Computed values

We ran PBEsol on HSE06 geometries on Y on Hf's site next to Zr on Hf's site in monoclinic HfO2 in P21/c (charge +1, spin 1, about C1 symmetry, nucleus: Hf with 7 O at 2.08 to 2.15 Å, 2.15 Å from the atom with the most spin) and found that its net spin on the atom (in its Voronoi cell) is -0.020 electrons.